W$_6$Ag [C2/m] by optB88-vdW → density of states within about 0.2 eV of the Fermi energy 0.551 states/eV per atom
Fe$_2$PtNi(1 0 0) surface [I-4m2], film thickness 7.3 Å by HSE06 hybrid DFT → density of states within about 0.2 eV of the Fermi energy 0.260 states/eV per atom, spin polarization near E$_F$ -12.48 %, maximum local spin moment 3.393 μB
Sc$_3$SnO [P4/mbm] by BEEF-vdW → density of states within about 0.2 eV of the Fermi energy 0.795 states/eV per atom
Cu8Sn [I4/mmm], (001) surface, 3.7 Å film by HISS → density of states within about 0.2 eV of the Fermi energy 0.272 states/eV per atom
LaRuSn(0 0 1) surface [C2/m], film thickness 9.9 Å by DFT (PBEsol) → density of states within about 0.2 eV of the Fermi energy 0.470 states/eV per atom
PdAuSb$_2$, thin film exposing the (10-10) face, ~15 Å thick, outermost Sb replaced by Bi by DFT (PBEsol) → density of states within about 0.2 eV of the Fermi energy 0.454 states/eV per atom
SrSc4Zn5, (110) film, about 7 Å thick (on the ordered crystal's own axes), with Ba for the outermost Sr by DFT-LDA → density of states within about 0.2 eV of the Fermi energy 0.946 states/eV per atom
Ba$_3$CaMg$_2$ [P4/mmm] by DFT-LDA → density of states within about 0.2 eV of the Fermi energy 1.110 states/eV per atom
CoPtCu(1 1 0) surface [P4mm], film thickness 3.8 Å by WC → density of states within about 0.2 eV of the Fermi energy 0.828 states/eV per atom, spin polarization near E$_F$ -58.00 %, maximum local spin moment 2.026 μB
Zr3Se4 [C2/m], (001) surface, 11.8 Å film by r2SCAN+SOC → density of states within about 0.2 eV of the Fermi energy 0.293 states/eV per atom
Mg$_2$Au$_3$Bi(1 0 1) surface [P4/mmm], film thickness 12.7 Å by HSE06 hybrid DFT → density of states within about 0.2 eV of the Fermi energy 0.365 states/eV per atom
Hf$_3$NbAl$_2$(10-10) surface [P-3m1], film thickness 8.3 Å by vdW-DF-cx → density of states within about 0.2 eV of the Fermi energy 0.918 states/eV per atom
TiCu$_2$ [P6/mmm] by DFT-LDA → density of states within about 0.2 eV of the Fermi energy 0.735 states/eV per atom, Fermi velocity averaged over the Fermi surface 3.990 10⁵ m/s
Hf4ZrFe5 [P4/mmm] by SCAN+rVV10 → density of states within about 0.2 eV of the Fermi energy 0.249 states/eV per atom
PtNi$_3$ [R-3m] by r2SCAN meta-GGA → density of states within about 0.2 eV of the Fermi energy 0.916 states/eV per atom, Fermi velocity averaged over the Fermi surface 3.728 10⁵ m/s, spin polarization near E$_F$ -65.98 %, maximum local spin moment 0.896 μB
Co4NiAl5 [P4/mmm] by SG4 → density of states within about 0.2 eV of the Fermi energy 0.537 states/eV per atom